Relaxed structures from a DFT study of the etch step (*O)2Si(OH)2 + H2O(g) → (*O)Si(OH)3 + *OH (H2O breaking the Si-O back bond, with a neighbouring group of the surface as the proton's relay; once the site has reacted with 1 H2O) on α-cristobalite SiO2(101) with 4.9 NH2 per nm²

They can include metastable forms, forms that only their symmetry keeps from distorting, and reference structures, such as a clean host or a free molecule. Many lattices were held, and may come from another functional. Learned potentials proposed many of the starting structures, and made any amorphous part.

A slab (27 H, 7 N, 59 O and 32 Si atoms), relaxed in r2SCAN+rVV10 with the first 40 atoms held:
125
Lattice="12.8567 0 0 -2.0524 12.6918 0 0 0 25" pbc="T T F"
H 7.08 2.814 6
H 3.353 5.987 6
H -0.375 9.16 6
H 8.755 12.333 6
H 1.73 0.184 6.474
H 10.859 3.357 6.474
H 7.132 6.53 6.474
H 3.405 9.703 6.474
O 5.86 1.102 7.332
O 2.133 4.275 7.332
O 11.262 7.448 7.332
O 7.535 10.621 7.332
Si 6.589 2.542 7.355
Si 2.862 5.715 7.355
Si -0.866 8.888 7.355
Si 8.264 12.061 7.355
Si 2.254 0.295 7.843
O 9.267 0.518 7.774
Si 11.383 3.467 7.843
O 5.539 3.691 7.774
Si 7.656 6.64 7.843
O 1.812 6.864 7.774
Si 3.929 9.813 7.843
O 10.941 10.037 7.774
O 0 2.816 7.898
O 9.129 5.989 7.898
O 5.402 9.162 7.898
O 1.675 12.335 7.898
Si 5.232 0.017 8.345
O 2.383 1.84 8.29
Si 1.505 3.19 8.345
O 11.512 5.013 8.29
Si 10.634 6.363 8.345
O 7.785 8.186 8.29
Si 6.907 9.536 8.345
O 4.058 11.358 8.29
O 7.806 2.577 8.414
O 4.078 5.75 8.414
O 0.351 8.923 8.414
O 9.481 12.096 8.414
Si 9.102 1.716 8.846
Si 10.782 11.24 8.848
O 10.406 2.672 8.869
Si 5.377 4.893 8.851
O 6.684 5.843 8.868
Si 1.652 8.066 8.852
O 2.956 9.02 8.866
O -0.773 12.196 8.866
O 5.269 0.659 9.827
O 1.562 3.856 9.809
O 10.613 6.986 9.842
O 6.932 10.185 9.814
O 8.886 1.113 10.333
O 10.608 10.656 10.342
O 5.182 4.321 10.354
O 1.462 7.491 10.352
Si 4.632 0.433 11.29
O 0.259 2.181 11.326
Si 0.982 3.622 11.29
Si 10.066 6.776 11.347
O 5.764 8.338 11.29
Si 6.33 9.859 11.274
O 9.256 5.374 11.417
O 1.892 11.675 11.36
O 3.543 1.6 11.57
O -0.074 4.79 11.63
O 5.072 10.787 11.659
O 11.056 0.643 11.799
Si 9.583 1.285 11.781
Si 2.064 7.645 11.849
O 9.066 7.97 11.784
Si -1.637 10.843 11.831
H 5.177 11.731 11.83
O 7.245 3.748 11.935
Si 5.766 4.412 11.859
O 3.548 7.007 11.926
O -0.179 10.169 11.951
O 9.679 2.85 12.182
O -1.485 12.4 12.242
Si 12.537 1.058 12.332
O 2.171 9.186 12.317
O 7.557 10.053 12.313
O 5.82 0.511 12.418
H 6.403 1.281 12.388
O 2.191 3.685 12.363
Si 8.763 4.17 12.376
O 5.864 5.932 12.399
O 11.308 6.79 12.381
Si 5.073 7.353 12.372
Si 1.336 10.571 12.409
O 8.642 0.483 12.831
Si 3.421 2.705 12.762
O 4.806 3.552 12.843
Si -0.247 5.914 12.793
Si 8.853 9.218 12.808
O 1.083 6.84 12.862
O 10.199 10.112 12.851
N -0.232 1.669 13.921
N 5.255 8.075 13.913
N 8.938 4.639 14.011
H 5.013 9.06 13.984
N 1.531 11.225 13.959
H 12.416 2.655 14.061
H 4.468 11.95 14.087
H 1.337 12.21 14.117
N 3.141 1.945 14.259
N -0.507 5.177 14.306
H 8.437 5.469 14.304
N 8.468 8.86 14.433
Si 6.558 12.684 14.387
H 2.162 1.813 14.501
H 11.38 5.055 14.579
H 7.553 8.441 14.577
O 5.256 11.741 14.61
H 12.196 1.113 14.651
H 8.78 3.886 14.674
H 4.862 7.584 14.706
H 1.341 10.675 14.782
H 7.979 10.946 14.766
O 7.878 11.905 14.906
H 9.166 8.468 15.049
H 3.684 2.227 15.06
H 0.076 5.427 15.09
O 8.556 1.413 15.217
H 8.619 1.317 16.171

A slab (27 H, 7 N, 59 O and 32 Si atoms), relaxed in r2SCAN+rVV10 with the first 40 atoms held:
125
Lattice="12.8567 0 0 -2.0524 12.6918 0 0 0 25" pbc="T T F"
H 7.08 2.814 6
H 3.353 5.987 6
H -0.375 9.16 6
H 8.755 12.333 6
H 1.73 0.184 6.474
H 10.859 3.357 6.474
H 7.132 6.53 6.474
H 3.405 9.703 6.474
O 5.86 1.102 7.332
O 2.133 4.275 7.332
O 11.262 7.448 7.332
O 7.535 10.621 7.332
Si 6.589 2.542 7.355
Si 2.862 5.715 7.355
Si -0.866 8.888 7.355
Si 8.264 12.061 7.355
Si 2.254 0.295 7.843
O 9.267 0.518 7.774
Si 11.383 3.467 7.843
O 5.539 3.691 7.774
Si 7.656 6.64 7.843
O 1.812 6.864 7.774
Si 3.929 9.813 7.843
O 10.941 10.037 7.774
O 0 2.816 7.898
O 9.129 5.989 7.898
O 5.402 9.162 7.898
O 1.675 12.335 7.898
Si 5.232 0.017 8.345
O 2.383 1.84 8.29
Si 1.505 3.19 8.345
O 11.512 5.013 8.29
Si 10.634 6.363 8.345
O 7.785 8.186 8.29
Si 6.907 9.536 8.345
O 4.058 11.358 8.29
O 7.806 2.577 8.414
O 4.078 5.75 8.414
O 0.351 8.923 8.414
O 9.481 12.096 8.414
Si 9.103 1.72 8.845
Si 1.649 8.065 8.849
O 10.408 2.673 8.868
Si 5.376 4.892 8.85
O 6.681 5.845 8.868
O 2.955 9.018 8.868
Si 10.779 11.238 8.855
O -0.774 12.194 8.865
O 5.276 0.638 9.84
O 1.554 3.864 9.806
O 10.674 7.001 9.823
O 6.909 10.157 9.838
O 8.894 1.127 10.333
O 5.171 4.305 10.344
O 1.439 7.487 10.343
O 10.586 10.669 10.355
Si 4.511 0.401 11.239
O 1.688 11.668 11.185
O 0.299 2.182 11.348
Si 0.991 3.639 11.294
O 9.283 5.37 11.337
Si 10.077 6.779 11.302
O 5.665 8.355 11.332
Si 6.332 9.829 11.31
O 3.465 1.616 11.492
O -0.071 4.802 11.641
O 9.067 7.988 11.643
H 5.262 11.802 11.604
O 11.05 0.695 11.799
Si 9.572 1.332 11.787
Si 5.766 4.388 11.845
Si 2.023 7.657 11.841
O 5.145 10.853 11.751
O 7.259 3.785 11.915
O 3.492 6.997 11.941
Si -1.709 10.832 11.866
O -0.26 10.133 12.014
O 9.666 2.889 12.21
Si 12.528 1.079 12.35
O 2.15 9.218 12.258
Si 1.271 10.578 12.318
O -1.538 12.386 12.292
O 5.611 0.422 12.449
O 2.213 3.726 12.355
Si 8.764 4.229 12.36
O 5.812 5.911 12.385
O 11.279 6.794 12.38
Si 5.017 7.32 12.394
O 7.528 9.942 12.387
Si 3.412 2.693 12.716
O 8.655 0.501 12.819
O 4.827 3.49 12.823
Si -0.273 5.928 12.8
Si 8.847 9.1 12.81
O 1.034 6.888 12.87
O 10.129 10.089 12.882
H 3.3 12.506 13.17
H 5.139 11.284 13.657
N 1.611 11.316 13.817
N -0.238 1.713 13.931
H 6.405 1.955 13.923
N 8.932 4.822 13.948
H -0.412 2.711 14.037
N 5.203 7.971 13.965
H 1.205 12.222 14.041
H 8.732 5.805 14.111
H 4.844 8.902 14.14
N 3.122 1.902 14.199
Si 8.027 0.507 14.308
N -0.526 5.182 14.309
N 8.607 8.348 14.32
H 2.139 1.809 14.449
O 5.146 11.805 14.48
O 7.101 1.824 14.582
H 11.357 5.046 14.564
H 7.633 8.258 14.594
H 1.711 10.749 14.645
H 12.119 1.212 14.656
H 8.54 4.251 14.687
H 4.958 7.37 14.74
H 3.674 2.172 15.001
H 0.028 5.469 15.101
H 9.176 8.643 15.099
O 9.272 0.606 15.362
H 9.047 0.673 16.292

A slab (27 H, 7 N, 59 O and 32 Si atoms), relaxed in r2SCAN+rVV10 with the first 40 atoms held:
125
Lattice="12.8567 0 0 -2.0524 12.6918 0 0 0 25" pbc="T T F"
H 7.08 2.814 6
H 3.353 5.987 6
H -0.375 9.16 6
H 8.755 12.333 6
H 1.73 0.184 6.474
H 10.859 3.357 6.474
H 7.132 6.53 6.474
H 3.405 9.703 6.474
O 5.86 1.102 7.332
O 2.133 4.275 7.332
O 11.262 7.448 7.332
O 7.535 10.621 7.332
Si 6.589 2.542 7.355
Si 2.862 5.715 7.355
Si -0.866 8.888 7.355
Si 8.264 12.061 7.355
Si 2.254 0.295 7.843
O 9.267 0.518 7.774
Si 11.383 3.467 7.843
O 5.539 3.691 7.774
Si 7.656 6.64 7.843
O 1.812 6.864 7.774
Si 3.929 9.813 7.843
O 10.941 10.037 7.774
O 0 2.816 7.898
O 9.129 5.989 7.898
O 5.402 9.162 7.898
O 1.675 12.335 7.898
Si 5.232 0.017 8.345
O 2.383 1.84 8.29
Si 1.505 3.19 8.345
O 11.512 5.013 8.29
Si 10.634 6.363 8.345
O 7.785 8.186 8.29
Si 6.907 9.536 8.345
O 4.058 11.358 8.29
O 7.806 2.577 8.414
O 4.078 5.75 8.414
O 0.351 8.923 8.414
O 9.481 12.096 8.414
Si 5.376 4.893 8.849
Si 9.103 1.72 8.85
O 10.41 2.669 8.87
O 6.683 5.842 8.868
Si 1.649 8.067 8.851
O 2.956 9.019 8.868
Si 10.782 11.238 8.856
O -0.773 12.195 8.866
O 5.25 0.687 9.811
O 1.545 3.836 9.82
O 10.684 6.998 9.823
O 6.931 10.164 9.829
O 5.163 4.315 10.347
O 8.887 1.157 10.358
O 1.438 7.502 10.35
O 10.609 10.673 10.361
Si 4.584 0.474 11.26
Si 0.948 3.623 11.298
O 9.281 5.372 11.331
Si 10.081 6.779 11.298
O 5.676 8.376 11.279
Si 6.358 9.848 11.306
O 1.864 11.702 11.315
O 0.198 2.192 11.354
O 3.462 1.6 11.574
O -0.088 4.814 11.626
O 9.071 7.988 11.631
Si 9.513 1.363 11.836
Si 2.026 7.666 11.849
O 5.216 10.904 11.76
O 10.965 0.686 11.938
O 7.231 3.813 11.937
Si 5.743 4.434 11.85
O 3.498 7.011 11.933
Si -1.677 10.852 11.869
H 6.648 0.741 11.957
O -0.196 10.23 12.012
O 9.627 2.915 12.262
O 2.155 9.216 12.296
H 5.58 11.651 12.258
O -1.584 12.409 12.3
O 5.769 0.715 12.359
Si 12.477 1.093 12.393
O 2.156 3.692 12.378
Si 8.736 4.269 12.383
O 5.816 5.958 12.374
O 11.277 6.802 12.384
Si 5.022 7.371 12.367
O 7.571 9.956 12.371
Si 1.34 10.611 12.395
O 8.481 0.592 12.845
Si 3.395 2.717 12.759
O 4.785 3.565 12.84
Si -0.275 5.931 12.795
Si 8.879 9.103 12.798
O 1.039 6.881 12.87
O 10.187 10.061 12.876
N 5.212 8.079 13.91
N 1.635 11.287 13.931
N -0.224 1.741 13.963
H 6.431 2.367 13.953
N 8.903 4.901 13.952
H 4.946 9.054 14
H -0.379 2.743 14.065
H 8.742 5.897 14.089
H 1.365 12.256 14.095
N 3.155 1.949 14.263
N -0.531 5.178 14.302
N 8.629 8.351 14.308
H 4.052 12.083 14.26
Si 7.896 0.742 14.374
H 2.178 1.799 14.505
O 7.164 2.187 14.559
H 11.351 5.057 14.562
H 7.655 8.272 14.583
H 12.149 1.255 14.708
H 8.483 4.361 14.699
H 4.873 7.562 14.71
O 4.907 12.154 14.713
H 1.46 10.731 14.756
H 3.673 2.285 15.062
H 0.029 5.459 15.092
H 9.208 8.626 15.087
O 9.194 0.71 15.356
H 9.021 0.588 16.291

A slab (27 H, 7 N, 59 O and 32 Si atoms), relaxed in r2SCAN+rVV10 with the first 40 atoms held:
125
Lattice="12.8567 0 0 -2.0524 12.6918 0 0 0 25" pbc="T T F"
H 7.08 2.814 6
H 3.353 5.987 6
H -0.375 9.16 6
H 8.755 12.333 6
H 1.73 0.184 6.474
H 10.859 3.357 6.474
H 7.132 6.53 6.474
H 3.405 9.703 6.474
O 5.86 1.102 7.332
O 2.133 4.275 7.332
O 11.262 7.448 7.332
O 7.535 10.621 7.332
Si 6.589 2.542 7.355
Si 2.862 5.715 7.355
Si -0.866 8.888 7.355
Si 8.264 12.061 7.355
Si 2.254 0.295 7.843
O 9.267 0.518 7.774
Si 11.383 3.467 7.843
O 5.539 3.691 7.774
Si 7.656 6.64 7.843
O 1.812 6.864 7.774
Si 3.929 9.813 7.843
O 10.941 10.037 7.774
O 0 2.816 7.898
O 9.129 5.989 7.898
O 5.402 9.162 7.898
O 1.675 12.335 7.898
Si 5.232 0.017 8.345
O 2.383 1.84 8.29
Si 1.505 3.19 8.345
O 11.512 5.013 8.29
Si 10.634 6.363 8.345
O 7.785 8.186 8.29
Si 6.907 9.536 8.345
O 4.058 11.358 8.29
O 7.806 2.577 8.414
O 4.078 5.75 8.414
O 0.351 8.923 8.414
O 9.481 12.096 8.414
Si 9.102 1.718 8.854
O 10.409 2.67 8.868
Si 5.376 4.891 8.852
O 6.682 5.844 8.868
Si 1.649 8.067 8.85
O 2.956 9.019 8.867
Si 10.783 11.238 8.856
O -0.773 12.197 8.866
O 5.235 0.701 9.798
O 1.554 3.844 9.817
O 10.678 7.001 9.823
O 6.905 10.171 9.83
O 8.891 1.155 10.359
O 5.176 4.311 10.352
O 1.442 7.505 10.352
O 10.624 10.672 10.364
Si 4.593 0.46 11.25
Si 0.968 3.631 11.298
O 9.278 5.391 11.349
Si 10.084 6.793 11.303
O 5.726 8.351 11.309
Si 6.353 9.853 11.31
O 1.86 11.687 11.278
O 0.222 2.199 11.351
O 3.481 1.576 11.61
O -0.068 4.821 11.632
O 9.083 8.01 11.638
O 5.2 10.922 11.706
Si 9.527 1.355 11.835
Si 2.041 7.668 11.846
H 6.658 0.373 11.935
O 10.991 0.689 11.905
O 7.251 3.798 11.948
Si 5.76 4.41 11.857
O 3.516 7.018 11.925
Si -1.671 10.861 11.875
O -0.193 10.23 12.048
O 9.657 2.916 12.238
O 5.811 0.661 12.312
O 2.169 9.218 12.296
O -1.561 12.418 12.298
Si 12.491 1.098 12.381
O 2.18 3.694 12.373
Si 8.756 4.258 12.379
O 5.822 5.932 12.392
O 11.292 6.813 12.377
Si 5.042 7.349 12.377
O 7.556 9.97 12.386
Si 1.352 10.614 12.38
H 5.155 11.138 12.655
Si 3.407 2.712 12.774
O 4.806 3.539 12.847
Si -0.263 5.941 12.795
Si 8.874 9.123 12.804
O 8.552 0.595 12.879
O 1.056 6.887 12.873
O 10.178 10.086 12.881
N 5.215 8.026 13.94
N 1.697 11.311 13.909
N -0.217 1.741 13.955
H 6.377 2.129 13.97
N 8.927 4.867 13.961
H -0.387 2.74 14.064
H 8.733 5.854 14.111
H 4.903 8.981 14.079
H 1.392 12.272 14.063
H 3.937 11.927 14.212
Si 7.852 0.526 14.336
N 3.154 1.96 14.285
N -0.523 5.193 14.303
N 8.629 8.373 14.315
O 4.889 11.849 14.405
H 2.174 1.81 14.516
H 11.358 5.073 14.56
H 7.657 8.284 14.592
H 12.181 1.24 14.705
O 7.014 1.885 14.658
H 8.54 4.31 14.712
H 4.904 7.461 14.719
H 1.493 10.758 14.731
H 3.659 2.314 15.085
H 0.036 5.472 15.094
H 9.209 8.649 15.094
O 9.055 0.387 15.425
H 8.797 0.13 16.312

A slab (27 H, 7 N, 59 O and 32 Si atoms), relaxed in r2SCAN+rVV10 with the first 40 atoms held:
125
Lattice="12.8567 0 0 -2.0524 12.6918 0 0 0 25" pbc="T T F"
H 7.08 2.814 6
H 3.353 5.987 6
H -0.375 9.16 6
H 8.755 12.333 6
H 1.73 0.184 6.474
H 10.859 3.357 6.474
H 7.132 6.53 6.474
H 3.405 9.703 6.474
O 5.86 1.102 7.332
O 2.133 4.275 7.332
O 11.262 7.448 7.332
O 7.535 10.621 7.332
Si 6.589 2.542 7.355
Si 2.862 5.715 7.355
Si -0.866 8.888 7.355
Si 8.264 12.061 7.355
Si 2.254 0.295 7.843
O 9.267 0.518 7.774
Si 11.383 3.467 7.843
O 5.539 3.691 7.774
Si 7.656 6.64 7.843
O 1.812 6.864 7.774
Si 3.929 9.813 7.843
O 10.941 10.037 7.774
O 0 2.816 7.898
O 9.129 5.989 7.898
O 5.402 9.162 7.898
O 1.675 12.335 7.898
Si 5.232 0.017 8.345
O 2.383 1.84 8.29
Si 1.505 3.19 8.345
O 11.512 5.013 8.29
Si 10.634 6.363 8.345
O 7.785 8.186 8.29
Si 6.907 9.536 8.345
O 4.058 11.358 8.29
O 7.806 2.577 8.414
O 4.078 5.75 8.414
O 0.351 8.923 8.414
O 9.481 12.096 8.414
Si 5.375 4.894 8.847
Si 9.1 1.716 8.855
O 10.407 2.667 8.871
O 6.68 5.846 8.867
Si 1.648 8.066 8.852
O 2.956 9.018 8.865
Si 10.78 11.238 8.856
O -0.773 12.194 8.864
O 5.267 0.643 9.833
O 1.551 3.866 9.806
O 10.672 7.034 9.809
O 6.99 10.135 9.833
O 5.158 4.324 10.344
O 8.871 1.121 10.356
O 1.441 7.507 10.353
O 10.583 10.689 10.362
H 5.617 12.012 10.873
Si 4.581 0.468 11.287
Si 0.963 3.683 11.292
O 9.2 5.491 11.314
Si 10.041 6.87 11.28
Si 6.318 9.991 11.292
O 1.722 11.755 11.296
O 0.226 2.249 11.354
O 5.463 8.629 11.419
O 5.309 11.271 11.421
O 3.587 1.707 11.58
O -0.074 4.88 11.607
O 9.059 8.112 11.592
Si 9.52 1.426 11.826
Si 5.743 4.525 11.837
O 10.983 0.759 11.874
Si 1.984 7.717 11.864
Si -1.729 10.897 11.875
O 7.219 3.889 11.956
O 3.448 7.054 12.014
O -0.277 10.215 12.043
O 9.645 3.01 12.112
Si 8.738 4.336 12.345
O 5.828 6.087 12.251
O 2.113 9.28 12.262
O -1.582 12.459 12.273
H 4.34 12.49 12.305
O 5.729 0.506 12.439
Si 12.481 1.146 12.373
O 2.175 3.753 12.363
O 11.231 6.846 12.371
Si 4.968 7.452 12.418
O 7.475 10.025 12.413
Si 1.253 10.651 12.389
Si 3.431 2.809 12.769
Si -0.315 5.982 12.782
Si 8.813 9.182 12.794
O 8.58 0.722 12.926
O 4.793 3.702 12.872
O 0.974 6.962 12.883
O 10.092 10.174 12.892
N -0.245 1.783 13.949
H 6.521 2.478 13.873
N 8.961 4.908 13.933
N 1.535 11.314 13.932
N 5.211 8.01 14.014
H -0.398 2.785 14.053
H 8.791 5.898 14.1
H 1.323 12.298 14.08
H 4.922 8.956 14.23
N 3.166 2.043 14.265
N -0.574 5.204 14.275
N 8.584 8.378 14.278
Si 7.949 0.857 14.414
H 4.075 12.248 14.434
H 2.191 1.916 14.524
H 11.306 5.056 14.515
O 7.169 2.285 14.565
H 7.615 8.263 14.557
H 12.117 1.296 14.687
H 8.548 4.344 14.666
H 1.292 10.774 14.75
H 4.951 7.394 14.772
O 4.972 12.265 14.797
H 3.729 2.306 15.06
H -0.034 5.49 15.077
H 9.164 8.636 15.062
O 9.207 0.867 15.454
H 9.006 0.592 16.351

A slab (27 H, 7 N, 59 O and 32 Si atoms), relaxed in r2SCAN+rVV10 with the first 40 atoms held:
125
Lattice="12.8567 0 0 -2.0524 12.6918 0 0 0 25" pbc="T T F"
H 7.08 2.814 6
H 3.353 5.987 6
H -0.375 9.16 6
H 8.755 12.333 6
H 1.73 0.184 6.474
H 10.859 3.357 6.474
H 7.132 6.53 6.474
H 3.405 9.703 6.474
O 5.86 1.102 7.332
O 2.133 4.275 7.332
O 11.262 7.448 7.332
O 7.535 10.621 7.332
Si 6.589 2.542 7.355
Si 2.862 5.715 7.355
Si -0.866 8.888 7.355
Si 8.264 12.061 7.355
Si 2.254 0.294 7.843
O 9.266 0.518 7.774
Si 11.383 3.467 7.843
O 5.539 3.691 7.774
Si 7.656 6.64 7.843
O 1.812 6.864 7.774
Si 3.929 9.813 7.843
O 10.942 10.037 7.774
O 0 2.816 7.898
O 9.129 5.989 7.898
O 5.402 9.162 7.898
O 1.675 12.335 7.898
Si 5.232 0.017 8.345
O 2.383 1.84 8.29
Si 1.505 3.19 8.345
O 11.512 5.013 8.29
Si 10.634 6.363 8.345
O 7.785 8.186 8.29
Si 6.907 9.536 8.345
O 4.058 11.358 8.29
O 7.806 2.577 8.414
O 4.078 5.75 8.414
O 0.351 8.923 8.414
O 9.48 12.096 8.414
Si 9.102 1.716 8.846
Si 10.781 11.24 8.849
O 10.407 2.672 8.87
Si 5.377 4.894 8.851
O 6.684 5.844 8.869
Si 1.652 8.066 8.853
O 2.956 9.02 8.867
O -0.773 12.196 8.866
O 5.269 0.659 9.827
O 1.565 3.855 9.81
O 10.615 6.986 9.842
O 6.931 10.187 9.814
O 8.886 1.112 10.333
O 10.606 10.658 10.344
O 5.182 4.32 10.353
O 1.463 7.491 10.351
Si 4.636 0.433 11.291
O 0.262 2.18 11.325
Si 0.985 3.62 11.29
Si 10.069 6.779 11.348
O 5.771 8.339 11.292
Si 6.334 9.861 11.275
O 9.254 5.379 11.42
O 1.898 11.675 11.363
O 3.548 1.599 11.576
O -0.07 4.79 11.631
O 5.074 10.783 11.666
O 11.059 0.642 11.795
Si 9.588 1.289 11.778
Si 2.067 7.644 11.847
O 9.072 7.975 11.785
Si -1.635 10.845 11.83
H 5.169 11.73 11.833
O 7.249 3.746 11.93
Si 5.771 4.411 11.857
O 3.553 7.008 11.92
O -0.176 10.17 11.942
O 9.689 2.856 12.171
O -1.482 12.401 12.243
Si 12.538 1.058 12.331
O 2.173 9.185 12.317
O 7.563 10.058 12.311
O 5.83 0.513 12.414
H 6.42 1.276 12.371
O 2.192 3.681 12.366
Si 8.766 4.17 12.374
O 5.869 5.932 12.395
O 11.312 6.79 12.381
Si 5.079 7.351 12.369
Si 1.337 10.569 12.408
O 8.645 0.498 12.834
Si 3.426 2.706 12.766
O 4.811 3.553 12.842
Si -0.244 5.914 12.793
Si 8.857 9.222 12.811
O 1.089 6.838 12.861
O 10.205 10.114 12.854
N -0.237 1.671 13.92
N 5.258 8.068 13.914
N 8.939 4.627 14.012
H 4.999 9.048 13.99
N 1.524 11.22 13.96
H 12.408 2.656 14.057
H 4.466 11.986 14.09
H 1.315 12.2 14.123
N 3.148 1.955 14.266
N -0.504 5.181 14.307
H 8.426 5.447 14.313
Si 8.611 0.018 14.393
N 8.471 8.864 14.434
H 2.174 1.837 14.53
H 12.186 1.115 14.647
H 11.385 5.064 14.589
H 7.557 8.441 14.578
O 5.248 11.782 14.624
H 8.789 3.865 14.667
H 4.875 7.566 14.705
H 1.341 10.663 14.781
H 7.971 10.966 14.769
O 7.874 11.924 14.915
H 3.726 2.194 15.057
H 0.095 5.403 15.086
H 9.169 8.473 15.051
O 8.573 1.444 15.215
H 8.626 1.354 16.17
